According to ωB97X-D3(BJ), gaseous InMe2(OPh)⁻ (doublet, anion of: dimethyl(phenoxo)indium) has a q_Hirshfeld(In) of 0.24 e, a q_Hirshfeld per Me ligand of -0.32 e, a Hirshfeld charge on the phenoxo ligand of -0.61 e, an In Hirshfeld spin population of 0.71, a Hirshfeld fragment spin population per methyl ligand of 0.11 and a Hirshfeld spin population on the phenoxo ligand of 0.07.